Ta4FeNi (P4/mcc) | r2SCAN | mean Bader charge (Ta) 0.61 e | mean Bader charge (Fe) -1.17 e | mean Bader charge (Ni) -1.27 e
CaSr4O5 (I4/m, tetragonal) | r2SCAN | calculated band gap 3.9 eV